{"compound": "LaScTl2Se4", "space_group": "P2/m", "system": "neutral Se vacancy (next to 1 La, 2 Sc and 3 Tl), 32-atom cell", "method": "r2SCAN meta-GGA", "mean outward shift of the defect site's first shell of neighbours [Å]": -0.081, "largest shift of a host atom [Å]": 0.427}
{"compound": "Ca3Zn4", "space_group": "Immm, orthorhombic", "method": "MACE-MPA-0 (machine-learned potential)", "formation energy [eV per atom]": -0.27}